DFT results

We ran DFT-r2SCAN on an O atom (bonded to 2 In and 2 Zn; 3.22 Å from the defect) at an O vacancy holding one H (charge -1; as H on metal; the missing O was bonded to 1 Ga and 2 Zn; nearest metals Zn at 1.6 Å, Zn at 1.7 Å, Zn at 2.1 Å, Zn at 2.2 Å and Zn at 3.3 Å) in amorphous InGaZnO_x (In/Ga/Zn molar ratio 1/1/4) (remark: such values missed their lab check; a learned potential made the glass; it may ionize in a larger cell; metals trap two of the electrons, and in HSE06 such forms are almost never as stable as charge +1; includes a lasting rearrangement of the glass) and found that its ¹⁷O C_Q is -3.22 MHz and its asymmetry parameter η of the electric field gradient tensor is 0.16. We ran LAK on r2SCAN geometries on an O atom (bonded to 1 Ga and 2 Zn; 3.97 Å from the defect) at an O vacancy (charge 0; the missing O was bonded to 1 In, 1 Ga and 2 Zn; nearest metals Zn at 1.8 Å, Ga at 1.9 Å, In at 2.0 Å, Zn at 2.5 Å and Zn at 3.7 Å) in amorphous InGaZnO₄ cooled from the melt at 270 K/ps (remark: such values missed their lab check; a learned potential made the glass) and found that its ¹⁷O C_Q is 4.48 MHz. We ran HSE06 on r2SCAN geometries on an O atom (bonded to 2 In, 1 Ga and 1 Zn at 1.81 to 2.34 Å) in amorphous InGaZnO_x (In/Ga/Zn molar ratio 1/2/1) (pristine, quenched model 2) (remark: such values missed their lab check; a learned potential made the glass) and found that its ¹⁷O C_Q is -3.29 MHz. When an O atom (bonded to 1 Ga and 2 Zn; 2.79 Å from the defect) at an O vacancy (charge +2; the missing O was bonded to 1 In, 1 Ga and 2 Zn; nearest metals In at 2.2 Å, Zn at 2.6 Å, Zn at 2.8 Å, Ga at 2.9 Å and Zn at 3.0 Å) in amorphous InGaZnO_x (In/Ga/Zn molar ratio 5/1/6) is calculated with HSE06 on r2SCAN geometries (remark: such values missed their lab check; a learned potential made the glass; the structure isn't a minimum in HSE06), the ¹⁷O C_Q is -3.94 MHz. We ran LAK on r2SCAN geometries on an O atom (bonded to 3 In and 1 Zn; 2.71 Å from the defect) at interstitial H (charge -1; as a hydroxyl; nearest metals Zn at 2.5 Å, In at 2.5 Å, In at 2.5 Å, In at 2.7 Å and Zn at 2.9 Å) in amorphous InGaZnO_x (In/Ga/Zn molar ratio 4/2/3) (remark: such values missed their lab check; a learned potential made the glass; it may ionize in a larger cell; metals trap two of the electrons, and in HSE06 such forms are almost never as stable as charge +1) and found that its ¹⁷O C_Q is 2.12 MHz. We ran HSE06 on r2SCAN geometries on an O atom (bonded to 2 In and 1 Zn; 3.26 Å from the defect) at an O vacancy holding two H (charge 0; as two H on metals; the missing O was bonded to 4 In; nearest metals In at 1.9 Å, In at 2.4 Å, In at 2.6 Å, In at 3.5 Å and In at 3.6 Å) in amorphous In-Ga-Zn oxide (In:Ga:Zn = 2:1:1) (remark: such values missed their lab check; a learned potential made the glass; includes a lasting rearrangement of the glass) and found that its ¹⁷O C_Q is -3.94 MHz. We ran HSE06 on r2SCAN geometries on an O atom (bonded to 4 In and 1 Ga; 2.96 Å from the defect) at interstitial H (charge -1; as H on metal; nearest metals Ga at 1.6 Å, In at 1.8 Å, Ga at 3.3 Å, In at 3.3 Å and In at 3.5 Å) in In-Ga-O in the amorphous phase (In:Ga at. ratio 1:1) (remark: such values missed their lab check; a learned potential made the glass; usually not the lowest form at this charge; includes a lasting rearrangement of the glass; the sign means little, as η is near 1) and found that its ¹⁷O C_Q is -1.97 MHz. We ran DFT-r2SCAN on an O atom (bonded to 1 In and 2 Ga at 1.83 to 2.17 Å) in amorphous InGaZnO_x (In/Ga/Zn molar ratio 2/2/1) (pristine, quenched model 8) (remark: such values missed their lab check; a learned potential made the glass) and found that its ¹⁷O C_Q is 5.27 MHz and its asymmetry parameter η of the electric field gradient tensor is 0.25. We ran DFT-r2SCAN on an O atom (bonded to 2 Ga and 1 Zn; 2.62 Å from the defect) at an O vacancy (charge 0; the missing O was bonded to 3 Ga; nearest metals Ga at 1.6 Å, Ga at 1.7 Å, Ga at 2.4 Å, Ga at 2.8 Å and Zn at 3.1 Å) in Ga-Zn-O in the amorphous phase (Ga:Zn at. ratio 2:1) (remark: such values missed their lab check; a learned potential made the glass; includes a lasting rearrangement of the glass) and found that its ¹⁷O C_Q is 5.23 MHz and its asymmetry parameter η of the electric field gradient tensor is 0.32. We ran LAK on r2SCAN geometries on an O atom (bonded to 1 In, 1 Ga and 1 Zn; 3.05 Å from the defect) at an O vacancy (charge +2; the missing O was bonded to 1 In, 1 Ga and 1 Zn; nearest metals Zn at 2.4 Å, In at 2.5 Å, Ga at 2.8 Å, Zn at 3.1 Å and Zn at 3.3 Å) in amorphous InGaZnO_x (In/Ga/Zn molar ratio 1/3/2) (remark: such values missed their lab check; a learned potential made the glass) and found that its ¹⁷O C_Q is 4.52 MHz. When an O atom (bonded to 4 In; 2.99 Å from the defect) at an O vacancy (charge 0; the missing O was bonded to 3 In; nearest metals In at 1.7 Å, In at 2.0 Å, In at 2.1 Å, In at 3.7 Å and In at 3.7 Å) in In-Ga-O in the amorphous phase (In:Ga at. ratio 3:1) is calculated with HSE06 on r2SCAN geometries (remark: such values missed their lab check; a learned potential made the glass; the structure isn't a minimum in HSE06; it may ionize in a larger cell), the ¹⁷O C_Q is 3.27 MHz. We ran LAK on r2SCAN geometries on an O atom (bonded to 2 Ga and 1 Zn; 3.66 Å from the defect) at interstitial H (charge +1; as a hydroxyl; nearest metals Ga at 2.4 Å, Zn at 2.6 Å, Zn at 2.8 Å, Ga at 2.8 Å and In at 3.0 Å) in amorphous InGaZnO_x (In/Ga/Zn molar ratio 1/1/2) (remark: such values missed their lab check; a learned potential made the glass) and found that its ¹⁷O C_Q is -3.84 MHz. When an O atom (bonded to 2 In and 2 Zn; 2.56 Å from the defect) at interstitial H (charge -1; as H on metal; nearest metals In at 1.9 Å, In at 1.9 Å, Ga at 2.7 Å, Zn at 3.0 Å and Zn at 3.0 Å) in amorphous InGaZnO_x (In/Ga/Zn molar ratio 3/1/1) is calculated with LAK on r2SCAN geometries (remark: such values missed their lab check; a learned potential made the glass; usually not the lowest form at this charge; includes a lasting rearrangement of the glass), the ¹⁷O C_Q is -2.13 MHz. We ran LAK on r2SCAN geometries on an O atom (bonded to 2 In and 2 Zn; 3.42 Å from the defect) at interstitial H (charge -1; as a hydroxyl; nearest metals In at 2.6 Å, Zn at 2.7 Å, In at 2.8 Å, Zn at 2.8 Å and Zn at 2.9 Å) in In-Zn-O in the amorphous phase (In:Zn at. ratio 1:2) (remark: such values missed their lab check; a learned potential made the glass; metals trap two of the electrons, and in HSE06 such forms are almost never as stable as charge +1; includes a lasting rearrangement of the glass) and found that its ¹⁷O C_Q is 1.91 MHz. When an O atom (bonded to 1 Ga and 2 Zn; 3.74 Å from the defect) at an O vacancy holding one H (charge +1; as H on metal; the missing O was bonded to 1 Ga and 3 Zn; nearest metals Zn at 1.5 Å, Zn at 2.1 Å, Zn at 2.1 Å, Ga at 2.4 Å and Zn at 3.4 Å) in Ga-Zn-O in the amorphous phase (Ga:Zn at. ratio 1:5) is calculated with HSE06 on r2SCAN geometries (remark: such values missed their lab check; a learned potential made the glass), the ¹⁷O C_Q is 5.50 MHz. When an O atom (bonded to 3 Ga; 3.99 Å from the defect) at interstitial H (charge -1; as H on metal; nearest metals Ga at 1.6 Å, Ga at 2.2 Å, Ga at 3.0 Å, Zn at 3.1 Å and Zn at 3.3 Å) in Ga-Zn-O in the amorphous phase (Ga:Zn at. ratio 1:1) is calculated with LAK on r2SCAN geometries (remark: such values missed their lab check; a learned potential made the glass; usually not the lowest form at this charge), the ¹⁷O C_Q is 5.69 MHz.